## Pb₃ZrTi₂O₉ (Pmm2, No. 25), under biaxial strain of +2% in the (001) plane, other dimensions fixed
WC results
calculated band gap: 2.1 eV

## TaWSe₂Te₂ (P6̄m2, No. 187), -3% [11̄00] uniaxial strain
rev-vdW-DF2 results
volume per atom: 23 Å3/atom

## ordered Mg₀.₅Cd₀.₂₅Zn₀.₂₅O (Pm, No. 6), (001)-plane biaxial strain: +1%
PBEsol+D3 results
calculated direct gap E_g,dir: 1.152 eV

## Zn₂TiGeO₆ (R3, No. 146)
PBEsol+U results
remark: doubtful
m_h* (harmonic average over directions): 1.311 m_0

## Fe2CoNiB2 (Fmm2)
r²SCAN+rVV10 results
calculated band gap: 0.0 eV

## TiSi₄C₅ (I4̄m2, No. 119)
vdW-DF-C09 results
m_h* (harmonic average over directions): 0.621 m_0

## LuNbSe₄ (P6̄m2, No. 187)
PBE+D3(BJ) results
min. optical phonon freq. at Γ (imag. as negative): 13.75 1/cm

## NbCoCu (Imma, No. 74), under biaxial strain of +1.6% in the (001) plane, other dimensions fixed
DFT (PBEsol) results
avg. NN distance r_NN: 2.525 Å
shortest bond length from Cu to its first coordination sphere: 2.377 Å
maximum first-shell bond length around copper: 2.404 Å

## AlB₃P₄ (P4̄3m, No. 215), uniaxial strain ∥ [111]: +4.5%, transverse dimensions constant
GFN1-xTB (tight binding) results
remark: doubtful: the gap is so narrow that the bands may be inverted
m_h* (harmonic average over directions): 0.132 m_0

## ordered In₀.₅Ga₀.₅Sb (P3m1, No. 156), under biaxial strain of -3% in the (0001) plane, other dimensions fixed
PW91 results
E(ε) − E(0): 21.84 meV per atom
mean biaxial stress (tension positive): -3.515 GPa

## Ni₃Au₃Sn₂ (R3̄m, No. 166)
DFT (PBEsol) results
average DOS within approximately ±0.2 eV of the Fermi level: 0.466 states/eV per atom

## pyrochlore-type In₂Si₂O₇
HSE06@PBE results
calculated band gap: 3.7 eV

## BaSrTiSnO6 (Pmmm)
DFT (r2SCAN) results
volume per atom: 13 Å3/atom

## Pd₃HgC (Pm3̄m, No. 221)
DFT (PBE) results
volumetric mass density: 11.95 g/cm³
avg. NN distance r_NN: 2.272 Å
unit-cell edge length a: 4.197 Å
mean distance d_avg of the 2 nearest atoms from the Pd site: 2.098 Å

## ZrSi₂O₆ (C222, No. 21), external pressure of 4 GPa
PET-OMat-S (machine-learned potential) results
volume per atom: 17 Å3/atom

## Fe₅CoNi₂B₈ (Pm, No. 6), -1% [100] uniaxial strain
DFT (PBEsol) results
maximum first-shell bond length around cobalt: 2.121 Å
⟨ε_⊥⟩: 0.364 %

## Y₂CdSe₄ (P3m1, No. 156), external pressure of 1 GPa
SevenNet-0 (machine-learned potential) results
min. optical phonon freq. at Γ (imag. as negative): -27.94 1/cm

## GeS, free-standing 2D crystal
DFT (PBE) results
unit-cell edge length a: 3.486 Å
avg. NN distance r_NN: 2.429 Å
separation of the outermost nuclei along the surface normal: 1.361 Å

## TaW₂Mo₂C₅ (P3m1, No. 156), external pressure of 4.5 GPa
DFT (r2SCAN) results
average DOS within approximately ±0.2 eV of the Fermi level: 0.258 states/eV per atom

## AgMgAuSn (F-43m), on the lattice of LiMgAuSn
LDA (VWN) results
average DOS within approximately ±0.2 eV of the Fermi level: 0.292 states/eV per atom
average band velocity magnitude at E_F: 8.897 10⁵ m/s

## FePd2 (P-3m1)
rVV10 results
net spin moment: 1.2 Bohr magnetons per atom

## CeGdCuO₄ (Cmcm, No. 63)
DFT (r2SCAN) results
calculated band gap: 0.0 eV

## antiperovskite Sc₃SnC
DFT (r2SCAN) results
Poisson's ratio (Voigt–Reuss–Hill average): 0.184
speed of sound (longitudinal, polycrystalline): 6.896 km/s
aggregate shear-wave velocity V_S: 4.289 km/s
elastic Debye temperature θ_D: 531.2 K

## β-quartz GeO₂
DFT (PBE) results
remark: doubtful
avg. NN distance r_NN: 1.752 Å
mean distance d_avg of the 4 nearest atoms from the Ge site: 1.752 Å

## Sr2HfZrO6 (I4/m)
DFT (PBE) results
calculated direct gap E_g,dir: 4.061 eV

## rhombohedral BaTiO3 (R3m)
rigid-ion Morse (force field) results
remark: doubtful
min. optical phonon freq. at Γ (imag. as negative): 191.9 1/cm

## CsSr₂AsI₂ (P6̄m2, No. 187)
HSE06@PBE results
calculated direct gap E_g,dir: 1.275 eV

## Ga₃B₂N₅ (I4̄m2, No. 119)
DFT (r2SCAN) results
volume per atom: 9 Å3/atom

## TaWTe₄ (P6̄m2, No. 187)
DFT (LDA) results
volume per atom: 24 Å3/atom

## CaMgNb2P4 (P4/mmm)
DFT (PBEsol) results
remark: doubtful: it includes the strain energy of another functional's geometry
formation energy from the elements: -0.7 eV per atom

## HfNb₃O₈ (Immm, No. 71), (001)-plane biaxial strain: -2%
DFT (PBE) results
unit-cell edge length a: 5.999 Å
unit cell dimension b: 6.727 Å
unit-cell parameter c: 7.035 Å
volumetric mass density: 6.846 g/cm³
avg. NN distance r_NN: 2.019 Å
shortest bond length from O to its first coordination sphere: 1.988 Å

## Li₃PS₄ (I4̄2m, No. 121), +2% [110] uniaxial strain
RPBE+D3 results
volume per atom: 19 Å3/atom